Calculated properties

1. covellite CuS (P63/mmc): DFT-LDA density of states within about 0.4 eV of the Fermi level 0.334 states/eV per atom
2. rhombohedral Sb (R-3m), (11-20) surface, 6.6 Å film: r2SCAN meta-GGA (remark: doubtful: it includes the strain energy of another functional's geometry) surface energy 0.44 J/m²
3. InGaSe2 (Pmn2_1): MACE-MPA-0+D3(BJ) (machine-learned potential) bulk modulus 32 GPa
4. NbTaC2 (P4/mmm), (110) surface, 4.5 Å film: DFT (PBE) mean distance to the nearest neighbour 2.146 Å, distance between the film's outermost nuclei 2.282 Å, shortest distance between two atoms 2.132 Å